First-principles data

Within PBE0-D3(BJ) on r²SCAN+rVV10 geometries, one triplet O2 molecule in amorphous phase of TiO2 (at one cell's bottleneck, in a ring of 5 Ti and 5 O atoms, centred 1.63 Å from the nearest atom of the undisturbed glass, closest contact O to O 2.26 Å) (remark: not checked against measurements; a learned potential made the glass; bonds of the glass change; the search can miss sites where the gas takes an electron or reacts) is found to have a barrier to permeation (highest point of the easiest path through the glass, relative to the free gas) of 3.03 eV and a barrier to diffusion (highest point of the easiest path through the glass, relative to the lowest site) of 2.82 eV.